Simulation summary

crystal & symmetry & system & functional & remark & result \\
\hline
Al2As3Ga & Cc & vacant Al site, crystallographic site 4a located at 0.5, 0.08, 0.5 & r2SCAN with HSE06 band edges & further charges may be stable & number of singly occupied orbitals in the +1 charge state 0.00; number of singly occupied orbitals in the -1 charge state 2; number of singly occupied orbitals in the -2 charge state 1; number of singly occupied orbitals in the -3 charge state 0.00 \\
monoclinic O2Zr & - & interstitial Mg atom, under the most favorable growth conditions for the defect & r2SCAN with HSE06 band edges & further charges may be stable & formation energy in the +2 charge state with the Fermi level at the valence band maximum -5.64 eV; formation energy in the 0 charge state with the Fermi level at the valence band maximum 3.90 eV \\
Al4NiRu3 & Pmmm & (010) facet, NiRuAl2-terminated, with Ru2Al2 beneath and, on the other side, Ru2Al2-terminated, with NiRuAl2 beneath & DFT (r2SCAN) & - & mean E_surf 2.48 J/m²; mean direction-averaged surface stress (tensile positive) 3.1 N/m \\
zircon-type HfO4Si & - & P-vacancy pair (P_{Si}–Va_{Hf}) & PBE0 & P_Si–v_Hf can rearrange into a lower defect & pair binding energy (P_{Si}^{1+} + Va_{Hf}^{2-} ⇌ (P_{Si}–Va_{Hf})^{1-}, energy released on pairing) 1.22 eV \\